Calculated properties

TaNi5Al4 [P4/mmm, No. 123] / DFT (r2SCAN) / formation energy -0.58 eV per atom
Sc2ZrRu5Si2 [P4/mbm, No. 127] / DFT (r2SCAN) / formation energy -0.74 eV per atom
C40H34N4 [P-1, No. 2] / r²SCAN+rVV10 / formation energy 0.02 eV per atom
AgPb(SeO3)2 [C2/c, No. 15] / DFT (r2SCAN) / formation energy -0.82 eV per atom
C10H12N2O5 [P21, No. 4] / r²SCAN+rVV10 / formation energy -0.41 eV per atom
TlBa2Nb3O10 [P4/mmm, No. 123] / DFT (r2SCAN) / formation energy -2.90 eV per atom
Sr2Ir2Zn3 [C2/m, No. 12] / DFT (r2SCAN) / formation energy -0.37 eV per atom
Fr3FeH6 [Fm-3m, No. 225] / DFT (r2SCAN) / formation energy -0.12 eV per atom
Rb2Zn5Sb4 [Cmcm, No. 63] / r²SCAN+rVV10 / formation energy -0.30 eV per atom
Tl3Cr2UTe6 [C2/m] / r²SCAN+rVV10 / formation energy -0.54 eV per atom
KNaCoO3 [C2/c, No. 15] / r²SCAN+U / formation energy -1.42 eV per atom
Cs3Tm3PaS8 [R-3m, No. 166] / r²SCAN+rVV10 / formation energy -2.13 eV per atom
Ta2VPt [P42/mmc] / DFT (r2SCAN) / formation energy -0.45 eV per atom
Rb3AsS4 [I-43m, No. 217] / r²SCAN+rVV10 / formation energy -1.02 eV per atom
LaScTaIr2 [I-4m2, No. 119] / DFT (r2SCAN) / formation energy -0.78 eV per atom
RbNb2PSe10 [Pc, No. 7] / r²SCAN+rVV10 / formation energy -0.69 eV per atom
Na2MnScS4 [P2/m] / DFT (r2SCAN) / formation energy -1.55 eV per atom
Ca2PbF8 [C2/m] / DFT (r2SCAN) / formation energy -3.26 eV per atom
KTiSnCl6 [C2/c, No. 15] / r²SCAN+U+rVV10 / formation energy -1.71 eV per atom
Rb2CuCl4 [Cmce, No. 64] / r²SCAN+U+rVV10 / formation energy -1.64 eV per atom
Ni(CH3O2N2)2·2H2O [C2/c, No. 15] / r²SCAN+U+rVV10 / formation energy -0.78 eV per atom
EuAgIn [Imm2] / DFT (r2SCAN) / formation energy -0.47 eV per atom
K3Sc(PO4)2 [P-3] / DFT (r2SCAN) / formation energy -2.79 eV per atom
Cs2HgI [Cmcm, No. 63] / r²SCAN+rVV10 / formation energy -0.96 eV per atom